First-principles data

At the PBEsol+D3(BJ) level, Ag2SiS3 (space group Cc) (remark: doubtful: it includes the strain energy of another functional's geometry) shows a formation energy from the elements of -0.39 eV/atom.

According to DFT-r2SCAN, NbTi2Te4 (space group C2/m) (+2.25% biaxial strain in the (001) plane) has an average DOS within approximately ±0.2 eV of the Fermi level of 0.611 states/eV per atom, a spin polarization near the Fermi level of 36.70 % and a maximum spin magnetic moment on a single atom of 0.791 μ_B.

At the LAK level, InPtTi (space group P6_3/mmc) shows an average DOS within approximately ±0.2 eV of the Fermi level of 0.664 states/eV per atom.

At the DFT-PBEsol level, AlIn2S4 (space group I-4) (on the lattice of In2AlSe4) shows an average DOS within approximately ±0.2 eV of the Fermi level of 0.354 states/eV per atom.

According to BEEF-vdW, Cu3AlTi (space group R3m) (R3m order with 57% unlike pairs) has a calculated band gap Eg of 0.00 eV.

According to EAM (force field), NiW3Ti2 (space group C2) (at 4 GPa) (remark: doubtful) has a V/N of 15.7 A^3/atom.

According to MACE-MPA-0 (machine-learned potential), Li2MgSiS4 (space group I-42m) has a formation energy from the elements of -1.16 eV/atom.

At the DFT-r2SCAN level, Sn2CoCu4Ag (space group Pmm2) (+1% biaxial strain in the (010) plane) shows a largest Sn–ligand distance in the first coordination shell of 3.104 Å and an ε⊥ (normal to the (010) plane) of -1.799 %.

According to DFT-r2SCAN, NiCoCr6Nb2Ta2 (space group P2/m) has an average DOS within approximately ±0.4 eV of the Fermi level of 1.206 states/eV per atom.

At the DD-r2SCANH level, C28H16N2 (space group C2/c) (+2.4% shear strain between [010] and [001]) (remark: doubtful: the k-mesh, or the interpolation on it, may be too coarse) shows a calculated minimum vertical band gap of 2.801 eV.

According to PET-OMat-S (machine-learned potential), NbNi5Mo6 (space group Immm) has a formation energy from the elements of 0.18 eV/atom.

According to DFT-PBEsol, Pd2TiZrSi2 (space group P-4m2) has an elastic tensor component C13 of 126.5 GPa, an elastic tensor component C33 of 212.4 GPa, an elastic tensor component C44 of 77.97 GPa, a νH of 0.323, a polycrystalline P-wave velocity of 6.049 km s⁻¹ and a transverse elastic wave velocity in the polycrystal of 3.090 km s⁻¹.